diffusion of ruthenium along the Σ3 (112)[1-10] symmetrical tilt grain boundary in body-centered cubic molybdenum by RPBE (remark: the same calculation in r2SCAN missed its lab check) => segregation energy, E_seg, with respect to the most stable bulk site in Mo (negative for attraction) -0.41 eV